Computed values

Calculations on defect chalcopyrite CdAl2Se4 with r2SCAN+rVV10 yield a lattice thermal conductivity along a at 300 K by the Boltzmann equation in r2SCAN of 4.80 W/(m K), a lattice thermal conductivity along b at 300 K by the Boltzmann equation in r2SCAN of 4.80 W/(m K), a lattice thermal conductivity along c at 300 K by the Boltzmann equation in r2SCAN of 4.92 W/(m K), a free path beyond which half of the heat is carried at 300 K by the Boltzmann equation in r2SCAN of 95.3 nm, a mean lattice thermal conductivity with one isotope of each element at 300 K by the Boltzmann equation in r2SCAN of 4.93 W/(m K) and a share of the heat-carrying phonons' scattering that is by four-phonon collisions at 300 K by the Boltzmann equation in r2SCAN of 9.5 %. With r2SCAN meta-GGA, we obtain for Al2WO6 in P42/mnm a lattice thermal conductivity along a at 300 K by the Boltzmann equation in r2SCAN of 14.56 W/(m K), a lattice thermal conductivity along b at 300 K by the Boltzmann equation in r2SCAN of 14.56 W/(m K), a lattice thermal conductivity along c at 300 K by the Boltzmann equation in r2SCAN of 12.29 W/(m K), a free path beyond which half of the heat is carried at 300 K by the Boltzmann equation in r2SCAN of 61.9 nm, a mean lattice thermal conductivity with one isotope of each element at 300 K by the Boltzmann equation in r2SCAN of 13.90 W/(m K) and a share of the heat-carrying phonons' scattering that is by four-phonon collisions at 300 K by the Boltzmann equation in r2SCAN of 3.6 %. Calculations on zabuyelite (Li2CO3) in C2/c with r2SCAN meta-GGA yield a lattice thermal conductivity along a at 300 K by the Boltzmann equation in r2SCAN of 7.85 W/(m K), a lattice thermal conductivity along b at 300 K by the Boltzmann equation in r2SCAN of 6.70 W/(m K), a lattice thermal conductivity along c at 300 K by the Boltzmann equation in r2SCAN of 4.13 W/(m K), a free path beyond which half of the heat is carried at 300 K by the Boltzmann equation in r2SCAN of 28.9 nm, a mean lattice thermal conductivity with one isotope of each element at 300 K by the Boltzmann equation in r2SCAN of 6.50 W/(m K) and a share of the heat-carrying phonons' scattering that is by four-phonon collisions at 300 K by the Boltzmann equation in r2SCAN of 36.6 %. In experiments on it, the thermal conductivity is 1.463 W/(m K) (solid). With r2SCAN meta-GGA, we obtain for CaB2O4-I a lattice thermal conductivity along a at 300 K by the Boltzmann equation in r2SCAN of 2.58 W/(m K), a lattice thermal conductivity along b at 300 K by the Boltzmann equation in r2SCAN of 8.45 W/(m K), a lattice thermal conductivity along c at 300 K by the Boltzmann equation in r2SCAN of 2.23 W/(m K), a free path beyond which half of the heat is carried at 300 K by the Boltzmann equation in r2SCAN of 5.0 nm, a mean lattice thermal conductivity with one isotope of each element at 300 K by the Boltzmann equation in r2SCAN of 4.71 W/(m K) and a share of the heat-carrying phonons' scattering that is by four-phonon collisions at 300 K by the Boltzmann equation in r2SCAN of 18.6 %. With r2SCAN+rVV10, we obtain for Al2BiP in I-42d a lattice thermal conductivity along a at 300 K by the Boltzmann equation in r2SCAN of 24.11 W/(m K), a lattice thermal conductivity along b at 300 K by the Boltzmann equation in r2SCAN of 24.11 W/(m K), a lattice thermal conductivity along c at 300 K by the Boltzmann equation in r2SCAN of 20.39 W/(m K), a free path beyond which half of the heat is carried at 300 K by the Boltzmann equation in r2SCAN of 754.1 nm, a mean lattice thermal conductivity with one isotope of each element at 300 K by the Boltzmann equation in r2SCAN of 22.87 W/(m K) and a share of the heat-carrying phonons' scattering that is by four-phonon collisions at 300 K by the Boltzmann equation in r2SCAN of 9.5 %. Calculations on Mg2GaPN4 in Pmn2_1 with r2SCAN meta-GGA yield a lattice thermal conductivity along a at 300 K by the Boltzmann equation in r2SCAN of 46.76 W/(m K), a lattice thermal conductivity along b at 300 K by the Boltzmann equation in r2SCAN of 33.08 W/(m K), a lattice thermal conductivity along c at 300 K by the Boltzmann equation in r2SCAN of 50.48 W/(m K), a free path beyond which half of the heat is carried at 300 K by the Boltzmann equation in r2SCAN of 218.2 nm, a mean lattice thermal conductivity with one isotope of each element at 300 K by the Boltzmann equation in r2SCAN of 44.86 W/(m K) and a share of the heat-carrying phonons' scattering that is by four-phonon collisions at 300 K by the Boltzmann equation in r2SCAN of 1.9 %. Calculations on Mg2ZnSeS2 in Cmc2_1 with r2SCAN+rVV10 yield a lattice thermal conductivity along a at 300 K by the Boltzmann equation in r2SCAN of 10.22 W/(m K), a lattice thermal conductivity along b at 300 K by the Boltzmann equation in r2SCAN of 10.46 W/(m K), a lattice thermal conductivity along c at 300 K by the Boltzmann equation in r2SCAN of 12.62 W/(m K), a free path beyond which half of the heat is carried at 300 K by the Boltzmann equation in r2SCAN of 118.9 nm, a mean lattice thermal conductivity with one isotope of each element at 300 K by the Boltzmann equation in r2SCAN of 11.49 W/(m K) and a share of the heat-carrying phonons' scattering that is by four-phonon collisions at 300 K by the Boltzmann equation in r2SCAN of 9.7 %. With r2SCAN meta-GGA, we obtain for Al2GeO4F2 in Pnma a lattice thermal conductivity along a at 300 K by the Boltzmann equation in r2SCAN of 21.84 W/(m K), a lattice thermal conductivity along b at 300 K by the Boltzmann equation in r2SCAN of 20.92 W/(m K), a lattice thermal conductivity along c at 300 K by the Boltzmann equation in r2SCAN of 22.31 W/(m K), a free path beyond which half of the heat is carried at 300 K by the Boltzmann equation in r2SCAN of 89.1 nm, a mean lattice thermal conductivity with one isotope of each element at 300 K by the Boltzmann equation in r2SCAN of 22.05 W/(m K) and a share of the heat-carrying phonons' scattering that is by four-phonon collisions at 300 K by the Boltzmann equation in r2SCAN of 2.4 %. Calculations on Y4Ga4O11 in P1 with r2SCAN meta-GGA yield a lattice thermal conductivity along a at 300 K by the Boltzmann equation in r2SCAN of 3.07 W/(m K), a lattice thermal conductivity along b at 300 K by the Boltzmann equation in r2SCAN of 2.90 W/(m K), a lattice thermal conductivity along c at 300 K by the Boltzmann equation in r2SCAN of 3.35 W/(m K), a free path beyond which half of the heat is carried at 300 K by the Boltzmann equation in r2SCAN of 24.5 nm, a mean lattice thermal conductivity with one isotope of each element at 300 K by the Boltzmann equation in r2SCAN of 3.12 W/(m K) and a share of the heat-carrying phonons' scattering that is by four-phonon collisions at 300 K by the Boltzmann equation in r2SCAN of 8.0 %. With r2SCAN+rVV10, we obtain for ZrSnTe4 in Cmc2_1 a lattice thermal conductivity along a at 300 K by the Boltzmann equation in r2SCAN of 5.97 W/(m K), a lattice thermal conductivity along b at 300 K by the Boltzmann equation in r2SCAN of 0.83 W/(m K), a free path beyond which half of the heat is carried at 300 K by the Boltzmann equation in r2SCAN of 45.7 nm, a share of the heat-carrying phonons' scattering that is by four-phonon collisions at 300 K by the Boltzmann equation in r2SCAN of 5.0 % and a lattice thermal conductivity in r2SCAN with dispersion forces at 300 K in the best direction of 6.0 W/(m K). Calculations on GeSi2Se6 in C2/c with r2SCAN+rVV10 yield a lattice thermal conductivity along a at 300 K by the Boltzmann equation in r2SCAN of 2.09 W/(m K), a lattice thermal conductivity along b at 300 K by the Boltzmann equation in r2SCAN of 1.56 W/(m K), a lattice thermal conductivity along c at 300 K by the Boltzmann equation in r2SCAN of 1.70 W/(m K), a free path beyond which half of the heat is carried at 300 K by the Boltzmann equation in r2SCAN of 31.0 nm, a mean lattice thermal conductivity with one isotope of each element at 300 K by the Boltzmann equation in r2SCAN of 1.83 W/(m K) and a share of the heat-carrying phonons' scattering that is by four-phonon collisions at 300 K by the Boltzmann equation in r2SCAN of 12.9 %. With r2SCAN+rVV10, we obtain for KCuSe in P6_3/mmc a lattice thermal conductivity along a at 300 K by the Boltzmann equation in r2SCAN of 4.05 W/(m K), a lattice thermal conductivity along b at 300 K by the Boltzmann equation in r2SCAN of 4.05 W/(m K), a lattice thermal conductivity along c at 300 K by the Boltzmann equation in r2SCAN of 1.73 W/(m K), a free path beyond which half of the heat is carried at 300 K by the Boltzmann equation in r2SCAN of 23.2 nm, a mean lattice thermal conductivity with one isotope of each element at 300 K by the Boltzmann equation in r2SCAN of 3.32 W/(m K) and a share of the heat-carrying phonons' scattering that is by four-phonon collisions at 300 K by the Boltzmann equation in r2SCAN of 11.8 %. Calculations on BiGa2Se4 in P4/nnc with r2SCAN+rVV10 yield a lattice thermal conductivity along a at 300 K by the Boltzmann equation in r2SCAN of 2.22 W/(m K), a lattice thermal conductivity along b at 300 K by the Boltzmann equation in r2SCAN of 2.22 W/(m K), a lattice thermal conductivity along c at 300 K by the Boltzmann equation in r2SCAN of 4.71 W/(m K), a free path beyond which half of the heat is carried at 300 K by the Boltzmann equation in r2SCAN of 55.2 nm, a mean lattice thermal conductivity with one isotope of each element at 300 K by the Boltzmann equation in r2SCAN of 3.14 W/(m K) and a share of the heat-carrying phonons' scattering that is by four-phonon collisions at 300 K by the Boltzmann equation in r2SCAN of 6.9 %. Calculations on CdGe2O5 in P-1 with r2SCAN meta-GGA yield a lattice thermal conductivity along a at 300 K by the Boltzmann equation in r2SCAN of 3.95 W/(m K), a lattice thermal conductivity along b at 300 K by the Boltzmann equation in r2SCAN of 3.57 W/(m K), a lattice thermal conductivity along c at 300 K by the Boltzmann equation in r2SCAN of 3.98 W/(m K), a free path beyond which half of the heat is carried at 300 K by the Boltzmann equation in r2SCAN of 17.4 nm, a mean lattice thermal conductivity with one isotope of each element at 300 K by the Boltzmann equation in r2SCAN of 4.01 W/(m K) and a share of the heat-carrying phonons' scattering that is by four-phonon collisions at 300 K by the Boltzmann equation in r2SCAN of 12.1 %. With r2SCAN meta-GGA, we obtain for LuBiO3 in R3c a lattice thermal conductivity along a at 300 K by the Boltzmann equation in r2SCAN of 3.46 W/(m K), a lattice thermal conductivity along b at 300 K by the Boltzmann equation in r2SCAN of 3.46 W/(m K), a lattice thermal conductivity along c at 300 K by the Boltzmann equation in r2SCAN of 3.50 W/(m K), a free path beyond which half of the heat is carried at 300 K by the Boltzmann equation in r2SCAN of 34.6 nm, a mean lattice thermal conductivity with one isotope of each element at 300 K by the Boltzmann equation in r2SCAN of 3.47 W/(m K) and a share of the heat-carrying phonons' scattering that is by four-phonon collisions at 300 K by the Boltzmann equation in r2SCAN of 13.2 %. Calculations on ordered Cd0.5Zn0.5GeP2 in I-4 with r2SCAN+rVV10 yield a lattice thermal conductivity along a at 300 K by the Boltzmann equation in r2SCAN of 20.34 W/(m K), a lattice thermal conductivity along b at 300 K by the Boltzmann equation in r2SCAN of 20.34 W/(m K), a lattice thermal conductivity along c at 300 K by the Boltzmann equation in r2SCAN of 19.62 W/(m K), a free path beyond which half of the heat is carried at 300 K by the Boltzmann equation in r2SCAN of 371.0 nm, a mean lattice thermal conductivity with one isotope of each element at 300 K by the Boltzmann equation in r2SCAN of 21.37 W/(m K) and a share of the heat-carrying phonons' scattering that is by four-phonon collisions at 300 K by the Boltzmann equation in r2SCAN of 10.0 %. Calculations on Cu2ZnSiTe2S2 in C2 with r2SCAN+rVV10 yield a lattice thermal conductivity along a at 300 K by the Boltzmann equation in r2SCAN of 6.36 W/(m K), a lattice thermal conductivity along b at 300 K by the Boltzmann equation in r2SCAN of 6.17 W/(m K), a lattice thermal conductivity along c at 300 K by the Boltzmann equation in r2SCAN of 6.00 W/(m K), a free path beyond which half of the heat is carried at 300 K by the Boltzmann equation in r2SCAN of 124.2 nm, a mean lattice thermal conductivity with one isotope of each element at 300 K by the Boltzmann equation in r2SCAN of 6.25 W/(m K) and a share of the heat-carrying phonons' scattering that is by four-phonon collisions at 300 K by the Boltzmann equation in r2SCAN of 12.5 %. Calculations on LiScS2 in R-3m with r2SCAN meta-GGA yield a lattice thermal conductivity along a at 300 K by the Boltzmann equation in r2SCAN of 6.84 W/(m K), a lattice thermal conductivity along b at 300 K by the Boltzmann equation in r2SCAN of 6.84 W/(m K), a lattice thermal conductivity along c at 300 K by the Boltzmann equation in r2SCAN of 2.46 W/(m K), a free path beyond which half of the heat is carried at 300 K by the Boltzmann equation in r2SCAN of 14.3 nm, a mean lattice thermal conductivity with one isotope of each element at 300 K by the Boltzmann equation in r2SCAN of 5.41 W/(m K) and a share of the heat-carrying phonons' scattering that is by four-phonon collisions at 300 K by the Boltzmann equation in r2SCAN of 18.0 %. With r2SCAN+rVV10, we obtain for Ca6HfO8 in Fm-3m a lattice thermal conductivity along a at 300 K by the Boltzmann equation in r2SCAN of 8.48 W/(m K), a lattice thermal conductivity along b at 300 K by the Boltzmann equation in r2SCAN of 8.48 W/(m K), a lattice thermal conductivity along c at 300 K by the Boltzmann equation in r2SCAN of 8.48 W/(m K), a free path beyond which half of the heat is carried at 300 K by the Boltzmann equation in r2SCAN of 67.3 nm, a mean lattice thermal conductivity with one isotope of each element at 300 K by the Boltzmann equation in r2SCAN of 8.58 W/(m K) and a share of the heat-carrying phonons' scattering that is by four-phonon collisions at 300 K by the Boltzmann equation in r2SCAN of 3.5 %. With r2SCAN+rVV10, we obtain for ZnSnSbAs in Cc a lattice thermal conductivity along a at 300 K by the Boltzmann equation in r2SCAN of 11.85 W/(m K), a lattice thermal conductivity along b at 300 K by the Boltzmann equation in r2SCAN of 11.43 W/(m K), a lattice thermal conductivity along c at 300 K by the Boltzmann equation in r2SCAN of 12.29 W/(m K), a free path beyond which half of the heat is carried at 300 K by the Boltzmann equation in r2SCAN of 232.2 nm, a mean lattice thermal conductivity with one isotope of each element at 300 K by the Boltzmann equation in r2SCAN of 12.21 W/(m K) and a share of the heat-carrying phonons' scattering that is by four-phonon collisions at 300 K by the Boltzmann equation in r2SCAN of 10.2 %. Calculations on Ca2Nb2O7 in P-1 with r2SCAN meta-GGA yield a lattice thermal conductivity along a at 300 K by the Boltzmann equation in r2SCAN of 2.57 W/(m K), a lattice thermal conductivity along b at 300 K by the Boltzmann equation in r2SCAN of 2.55 W/(m K), a lattice thermal conductivity along c at 300 K by the Boltzmann equation in r2SCAN of 2.36 W/(m K), a free path beyond which half of the heat is carried at 300 K by the Boltzmann equation in r2SCAN of 14.7 nm, a mean lattice thermal conductivity with one isotope of each element at 300 K by the Boltzmann equation in r2SCAN of 2.56 W/(m K) and a share of the heat-carrying phonons' scattering that is by four-phonon collisions at 300 K by the Boltzmann equation in r2SCAN of 9.5 %. Calculations on TlPt2Se3 in P-3m1 with r2SCAN meta-GGA yield a lattice thermal conductivity along a at 300 K by the Boltzmann equation in r2SCAN of 3.94 W/(m K), a lattice thermal conductivity along b at 300 K by the Boltzmann equation in r2SCAN of 3.94 W/(m K), a lattice thermal conductivity along c at 300 K by the Boltzmann equation in r2SCAN of 0.41 W/(m K), a free path beyond which half of the heat is carried at 300 K by the Boltzmann equation in r2SCAN of 34.3 nm, a mean lattice thermal conductivity with one isotope of each element at 300 K by the Boltzmann equation in r2SCAN of 2.87 W/(m K) and a share of the heat-carrying phonons' scattering that is by four-phonon collisions at 300 K by the Boltzmann equation in r2SCAN of 12.0 %. With r2SCAN meta-GGA, we obtain for ZnInAlTe4 in I-4 a lattice thermal conductivity along a at 300 K by the Boltzmann equation in r2SCAN of 4.54 W/(m K), a lattice thermal conductivity along b at 300 K by the Boltzmann equation in r2SCAN of 4.54 W/(m K), a lattice thermal conductivity along c at 300 K by the Boltzmann equation in r2SCAN of 5.38 W/(m K), a free path beyond which half of the heat is carried at 300 K by the Boltzmann equation in r2SCAN of 107.2 nm, a mean lattice thermal conductivity with one isotope of each element at 300 K by the Boltzmann equation in r2SCAN of 4.90 W/(m K) and a share of the heat-carrying phonons' scattering that is by four-phonon collisions at 300 K by the Boltzmann equation in r2SCAN of 8.8 %. Calculations on ordered Mg0.5Cd0.5Te0.5S0.5 in P3m1 with r2SCAN+rVV10 yield a lattice thermal conductivity along a at 300 K by the Boltzmann equation in r2SCAN of 7.94 W/(m K), a lattice thermal conductivity along b at 300 K by the Boltzmann equation in r2SCAN of 7.94 W/(m K), a lattice thermal conductivity along c at 300 K by the Boltzmann equation in r2SCAN of 4.95 W/(m K), a free path beyond which half of the heat is carried at 300 K by the Boltzmann equation in r2SCAN of 24.7 nm, a mean lattice thermal conductivity with one isotope of each element at 300 K by the Boltzmann equation in r2SCAN of 7.12 W/(m K) and a share of the heat-carrying phonons' scattering that is by four-phonon collisions at 300 K by the Boltzmann equation in r2SCAN of 25.1 %.